Computed values

Compound	Space group	Case	Functional	Remark	Result
N2OSi2	Cmc2_1	(Al_Si–F_O) defect complex, charge -1, spin 1/2, about C1 symmetry, nucleus: F with 1 Al at 1.84 Å and 1 Si at 1.93 Å, part of the defect, 1.93 Å from the atom with the most spin	DD-PBE0 on HSE06 geometries	this charge is never the stable one	¹⁹F isotropic hyperfine interaction A_iso 949 MHz; ¹⁹F dipolar hyperfine coupling T (A∥ = A_iso + 2T) 243 MHz; Voronoi atomic spin population ρ 0.154 electrons
θ-Al2O3	-	(F_O–Hf_Al) defect complex, charge -1, spin 1/2, on the O site with 3 Al at a mean 1.83 Å and the Al site with 6 O at a mean 1.93 Å, about C1 symmetry, nucleus: F with 2 Al at 1.88 to 1.93 Å and 1 Hf at 2.20 Å, part of the defect, 2.2 Å from the atom with the most spin	PBEsol on HSE06 geometries	in a test radical the isotropic part was over 25% off the all-electron value	¹⁹F isotropic hyperfine interaction A_iso 17.1 MHz; ¹⁹F dipolar hyperfine coupling T (A∥ = A_iso + 2T) 36.8 MHz
wurtzite GaN	P63mc	Al on Ga's site next to F on N's site, charge +1, spin 1/2, about Cs symmetry, nucleus: F with 1 Al at 1.81 Å, part of the defect, 2.66 Å from the atom with the most spin	PBEsol on HSE06 geometries	this charge is never the stable one; in a test radical the isotropic part was over 25% off the all-electron value	¹⁹F isotropic hyperfine interaction A_iso 1424 MHz; ¹⁹F dipolar hyperfine coupling T (A∥ = A_iso + 2T) 83.7 MHz
hexagonal La2O3	P-3m1	Al on La's site next to F on O's site, charge 0, spin 1/2, on the O site with 6 La at a mean 2.73 Å, about C1 symmetry, nucleus: F with 5 La at 2.56 to 2.91 Å and 1 O at 2.94 Å, part of the defect, 2.72 Å from the atom with the most spin	HSE06 hybrid DFT	the cell is far too small for this state; in a test radical the isotropic part was over 25% off the all-electron value	¹⁹F isotropic hyperfine interaction A_iso 5.59 MHz; ¹⁹F dipolar hyperfine coupling T (A∥ = A_iso + 2T) 0.39 MHz
monoclinic HfO2	P2_1/c	(F_O–Si_Hf) defect complex, charge 0, spin 1/2, on the O site with 3 Hf at a mean 2.08 Å, about C1 symmetry, nucleus: F with 2 Hf at 2.07 to 2.19 Å, part of the defect, 2.54 Å from the atom with the most spin	PBEsol on HSE06 geometries	in a test radical the isotropic part was over 25% off the all-electron value	¹⁹F isotropic hyperfine interaction A_iso 335 MHz; ¹⁹F dipolar hyperfine coupling T (A∥ = A_iso + 2T) 33.6 MHz